Formula & Symmetry & System & Method & Distance from B to its nearest atom (at the core, charge 0) [Å] & Löwdin charge of B (at the core, charge 0) [e] & Distance of its best site from the core's centre (charge 0) [Å] & Excess Voronoi volume of its best site in the clean core (charge 0) [%] \\
\hline
GaAs & F-43m, cubic & B substituting for Ga at the As core of a 30° Shockley partial, Burgers vector 1/6⟨112⟩, line along ⟨110⟩, glide plane (111), core structure: glide set, with its core atoms paired along the line, one defect per 16.0 Å of line & DFT (r2SCAN) & 2.11 & -0.39 & 6.7 & -2.8 \\